1. anti-CdI2-type Ti2O, +1% strain applied along the [1-100] axis: HISS frequency of the lowest Γ-point optical mode (negative values denote imaginary frequencies) 193.3 cm^-1